formula, space group, functional, result
lithium silver arsenide (Li2AgAs), "P63/mmc, #194", PBEsol, elastic constant C33 84.54 GPa; elastic constant C44 18.34 GPa; νH 0.278; polycrystalline P-wave velocity 4.195 km/s; transverse sound velocity vt of the polycrystalline aggregate 2.328 km/s; θD from elastic constants 302.6 K
Y3Cu2PdIn3, P-62m, PBEsol, elastic constant C33 106.9 GPa; elastic constant C44 65.39 GPa; highest zone-center phonon frequency of the computed cell 178.1 cm^-1; νH 0.294; polycrystalline P-wave velocity 4.433 km/s; transverse sound velocity vt of the polycrystalline aggregate 2.393 km/s
Zr4AgCu, I422, PBEsol, elastic constant C33 158.3 GPa; elastic constant C44 8.95 GPa; isotropically averaged Drude plasma energy 3.424 eV; Drude plasma frequency for light polarized in the basal plane 3.319 eV; c-axis unscreened plasma energy 3.626 eV; (ρλ)_avg over directions 10.95 10⁻¹⁶ Ω m²
Ti2Ru3In, P4/mmm, PBEsol, elastic constant C33 328.9 GPa; elastic constant C44 85.68 GPa; isotropically averaged Drude plasma energy 4.422 eV; Drude plasma frequency for light polarized in the basal plane 4.513 eV; c-axis unscreened plasma energy 4.233 eV; (ρλ)_avg over directions 13.64 10⁻¹⁶ Ω m²
V7Ir intermetallic, "I4/mmm, #139", PBEsol, elastic constant C33 368.5 GPa; elastic constant C44 65.35 GPa; νH 0.341; polycrystalline P-wave velocity 6.187 km/s; transverse sound velocity vt of the polycrystalline aggregate 3.039 km/s; θD from elastic constants 432.9 K
Sr2Cu3Sn intermetallic, "R-3m, #166", PBEsol, elastic constant C33 96.86 GPa; elastic constant C44 23.95 GPa; isotropically averaged Drude plasma energy 4.745 eV; Drude plasma frequency for light polarized in the basal plane 4.312 eV; c-axis unscreened plasma energy 5.512 eV; (ρλ)_avg over directions 14.16 10⁻¹⁶ Ω m²
Mg2NbZn3 intermetallic, "P4/mmm, #123", HSE06, elastic constant C33 86.90 GPa; elastic constant C44 56.50 GPa; νH 0.285; polycrystalline P-wave velocity 4.751 km/s; transverse sound velocity vt of the polycrystalline aggregate 2.606 km/s; θD from elastic constants 336.4 K
zirconium sulfide (Zr2S), "P63/mmc, #194", PBEsol, elastic constant C33 271.3 GPa; elastic constant C44 76.70 GPa; νH 0.287; polycrystalline P-wave velocity 5.959 km/s; transverse sound velocity vt of the polycrystalline aggregate 3.258 km/s; θD from elastic constants 400.4 K
barium ruthenium nickel germanide (BaRuNiGe2), "I-4m2, #119", PBEsol, elastic constant C33 69.35 GPa; elastic constant C44 52.36 GPa; isotropically averaged Drude plasma energy 2.997 eV; Drude plasma frequency for light polarized in the basal plane 2.634 eV; c-axis unscreened plasma energy 3.616 eV; (ρλ)_avg over directions 26.31 10⁻¹⁶ Ω m²
BaScHg2Al2 intermetallic, "P-3m1, #164", HSE06, elastic constant C33 84.96 GPa; elastic constant C44 29.17 GPa; νH 0.221; polycrystalline P-wave velocity 3.876 km/s; transverse sound velocity vt of the polycrystalline aggregate 2.321 km/s; θD from elastic constants 260.5 K
CsCdP, P-6m2, PBEsol, elastic constant C33 44.05 GPa; elastic constant C44 12.35 GPa; νH 0.251; polycrystalline P-wave velocity 3.443 km/s; transverse sound velocity vt of the polycrystalline aggregate 1.986 km/s; θD from elastic constants 207.8 K
Ti3VC2Ge2, "P3m1, #156", PBEsol, elastic constant C33 317.0 GPa; elastic constant C44 143.5 GPa; νH 0.240; polycrystalline P-wave velocity 7.378 km/s; transverse sound velocity vt of the polycrystalline aggregate 4.313 km/s; θD from elastic constants 612.0 K
HfNbSi2C4, "P3m1, #156", HSE06, elastic constant C33 382.2 GPa; elastic constant C44 24.75 GPa; νH 0.368
indium gallium aluminum oxide (InGaAl2O6), "R-3, #148", PBEsol, elastic constant C33 275.3 GPa; elastic constant C44 58.33 GPa; νH 0.275; polycrystalline P-wave velocity 7.471 km/s; transverse sound velocity vt of the polycrystalline aggregate 4.162 km/s; θD from elastic constants 628.5 K
Pb3SeTe2, "P-3m1, #164", r2SCAN, elastic constant C33 65.78 GPa; elastic constant C44 41.77 GPa; νH 0.249; polycrystalline P-wave velocity 3.175 km/s; transverse sound velocity vt of the polycrystalline aggregate 1.834 km/s; θD from elastic constants 188.9 K
lanthanum osmium aluminum boride (LaOs2Al2B), "P4/mmm, #123", PBEsol, elastic constant C33 259.9 GPa; elastic constant C44 84.56 GPa; νH 0.224; polycrystalline P-wave velocity 5.592 km/s; transverse sound velocity vt of the polycrystalline aggregate 3.336 km/s; θD from elastic constants 431.5 K
TiSi2S6, "P-31m, #162", vdW-DF2, elastic constant C33 132.3 GPa; elastic constant C44 53.29 GPa; νH 0.256; polycrystalline P-wave velocity 7.208 km/s; transverse sound velocity vt of the polycrystalline aggregate 4.126 km/s; θD from elastic constants 511.5 K
Ba2TiS2Te2, "I4/mmm, #139", PBEsol, elastic constant C33 82.91 GPa; elastic constant C44 9.44 GPa; νH 0.312; polycrystalline P-wave velocity 3.805 km/s; transverse sound velocity vt of the polycrystalline aggregate 1.987 km/s; θD from elastic constants 217.6 K
Mg2Zn3SSe4, "R3m, #160", PBE0, elastic constant C33 108.5 GPa; elastic constant C44 18.65 GPa; νH 0.323; polycrystalline P-wave velocity 4.641 km/s; transverse sound velocity vt of the polycrystalline aggregate 2.372 km/s; θD from elastic constants 275.6 K
Cd5OSe4, I-4m2, PBEsol, elastic constant C33 59.52 GPa; elastic constant C44 17.49 GPa; νH 0.389; polycrystalline P-wave velocity 3.612 km/s; transverse sound velocity vt of the polycrystalline aggregate 1.541 km/s; θD from elastic constants 177.3 K
calcium yttrium tin nitride (CaY2SnN), "P4/mmm, #123", PBEsol, elastic constant C33 148.7 GPa; elastic constant C44 59.80 GPa; isotropically averaged Drude plasma energy 3.170 eV; Drude plasma frequency for light polarized in the basal plane 3.207 eV; c-axis unscreened plasma energy 3.095 eV; (ρλ)_avg over directions 22.33 10⁻¹⁶ Ω m²
Sc3Li2Zn intermetallic, "P4/mmm, #123", HSE06, elastic constant C33 56.47 GPa; elastic constant C44 36.93 GPa; νH 0.248; polycrystalline P-wave velocity 5.354 km/s; transverse sound velocity vt of the polycrystalline aggregate 3.099 km/s; θD from elastic constants 374.5 K
SrMgS2O8, "P-3m1, #164", PBEsol, elastic constant C33 92.49 GPa; elastic constant C44 37.38 GPa; νH 0.280; polycrystalline P-wave velocity 6.126 km/s; transverse sound velocity vt of the polycrystalline aggregate 3.388 km/s; θD from elastic constants 476.1 K
B8 beryllium selenide, -, PBEsol, elastic constant C33 196.2 GPa; elastic constant C44 15.01 GPa; νH 0.353; polycrystalline P-wave velocity 5.209 km/s; transverse sound velocity vt of the polycrystalline aggregate 2.484 km/s; θD from elastic constants 341.7 K